With DFT (PBEsol), we obtain for a P_As^0 center (next to 5 Al and 1 Ga) in GaAl6P3As4 (P-1, #2) (28-atom supercell, elemental reference states) a formation energy E_f of -0.23 eV.